First-principles data

Crystal & System & Functional & Remark & B 1s core-level shift relative to the perfect crystal [eV] & B 1s initial-state CLS vs. defect-free bulk [eV] & ΔE$_B$(B 1s) due to final-state effects (vs. the pristine host) [eV] \\
\hline
hexagonal BN & defect pair of a B-site vacancy and Mg replacing B, at the measured lattice, charge -2, atom: B with 4 N at 1.54 to 1.63 Å, 1.6 Å from the defect & r²SCAN ΔSCF & such values missed their lab check, which had only other elements & -1.61 & -1.55 & -0.06 \\